When tetragonal Ti₄TaC₄ (space group I4/m) is calculated with r2SCAN+rVV10, the bulk modulus B0 is 231 GPa.
We ran r2SCAN+rVV10 on Ag5Hg4P8Cl5 (space group C2/m) and found that its bulk modulus B0 is 63 GPa.
When monoclinic Pd₁₃Te₂ (space group C2/m) is calculated with r²SCAN, the bulk modulus B0 is 157 GPa.
When SnTe (NaCl type, Fm-3m) is measured, the bulk modulus is 42 GPa (mean cation polyhedral modulus, equals crystal's by symmetry). When rhombohedral SnTe (stannous telluride) (space group R3m) is calculated with r2SCAN+rVV10, the bulk modulus B0 is 37 GPa.
We ran r²SCAN on hexagonal Ti₅Si₃C (space group P6₃/mcm) and found that its bulk modulus B0 is 161 GPa.
When beta-GaO(OH) (space group Pmn21) is calculated with r2SCAN+rVV10, the bulk modulus B0 is 163 GPa.
We ran r²SCAN on orthorhombic Zr₄GaC₂ (space group Cmcm) and found that its bulk modulus B0 is 159 GPa.
When Hf3As2 (space group Pnma) is calculated with r²SCAN, the bulk modulus B0 is 143 GPa.
When Ag2CdSiS4 (space group I-42m) is calculated with r²SCAN, the bulk modulus B0 is 64 GPa.
When CoGa2S4 (space group I-4) is calculated with r2SCAN+rVV10, the bulk modulus B0 is 53 GPa.
We ran r2SCAN+rVV10 on rhombohedral Sb₄SeS₂ (space group R3̄m) and found that its bulk modulus B0 is 37 GPa.
When tetragonal Zn₃BeO₄ (space group I4̄2m) is calculated with r²SCAN, the bulk modulus B0 is 166 GPa.